We ran GLLB-SC on α-B2O3 (space group P3_121, No. 152) (+3% uniaxial strain parallel to [0001]) (remark: doubtful: the k-points may have missed a band edge, or a crossing of bands) and found that its electron effective mass is 1.70 m0. We ran PBEsol on MgMoN2 (space group P6_3/mmc, No. 194) ((0001) in-plane biaxial strain of +3%, no out-of-plane cell relaxation) (remark: doubtful: the gap is so narrow that the bands may be inverted) and found that its electron effective mass is 0.55 m0.